Simulation summary

* wurtzite GaN alloyed with Be and Si at 4.17% and 4.17% of the cation sites, respectively, 0 GPa, Ga44Be2Si2N48 quasirandom supercell, single configuration: r²SCAN+rVV10 effective coordination number of Ga 4.0, mean bond length of Ga 1.940 Å, effective coordination number of Be 3.9, mean bond length of Be 1.812 Å, effective coordination number of Si 4.0, mean bond length of Si 1.775 Å
* zinc-blende-type GaN alloyed with Zn and Mo at cation fractions of 25% and 8.33%, respectively, 0 GPa, Ga32Zn12Mo4N48 quasirandom supercell, single configuration: r²SCAN+rVV10 effective coordination number of Ga 3.9, mean bond length of Ga 1.943 Å, effective coordination number of Zn 3.8, mean bond length of Zn 2.008 Å, effective coordination number of Mo 4.0, mean bond length of Mo 1.870 Å
* rock salt GaN with Mg on 12.5% of the cation sites and Sn on 12.5% of the cation sites, stress-free, one quasi-random Ga36Mg6Sn6N48 cell: r²SCAN+rVV10 effective coordination number of Ga 5.9, mean bond length of Ga 2.117 Å, effective coordination number of Sn 6.0, mean bond length of Sn 2.159 Å, effective coordination number of Mg 5.9, mean bond length of Mg 2.199 Å
* zinc-blende-type GaN alloyed with Ca and Nb at cation fractions of 16.7% and 8.33%, respectively, 0 GPa, Ga36Ca8Nb4N48 quasirandom supercell, single configuration: r²SCAN+rVV10 effective coordination number of Ga 3.9, mean bond length of Ga 1.956 Å, effective coordination number of Nb 3.9, mean bond length of Nb 1.951 Å, effective coordination number of Ca 3.9, mean bond length of Ca 2.265 Å
* zinc blende GaN with Ca on 33.3% of the cation sites and Nb on 16.7% of the cation sites, stress-free, one quasi-random Ga24Ca16Nb8N48 cell: r²SCAN+rVV10 effective coordination number of Ga 3.8, mean bond length of Ga 1.967 Å, effective coordination number of Nb 3.8, mean bond length of Nb 1.942 Å, effective coordination number of Ca 3.9, mean bond length of Ca 2.303 Å
* layered hexagonal (held flat) GaN with Li on 2.08% of the cation sites and Ti on 4.17% of the cation sites, stress-free, one quasi-random Ga45Ti2LiN48 cell: r²SCAN+rVV10 effective coordination number of Ga 3.6, mean bond length of Ga 1.940 Å, effective coordination number of Ti 3.9, mean bond length of Ti 1.950 Å, effective coordination number of Li 3.3, mean bond length of Li 1.999 Å
* wurtzite GaN alloyed with Be and Ge at 12.5% and 12.5% of the cation sites, respectively, 0 GPa, Ga36Be6Ge6N48 quasirandom supercell, single configuration: r²SCAN+rVV10 effective coordination number of Ga 4.0, mean bond length of Ga 1.937 Å, effective coordination number of Ge 4.0, mean bond length of Ge 1.871 Å, effective coordination number of Be 3.9, mean bond length of Be 1.805 Å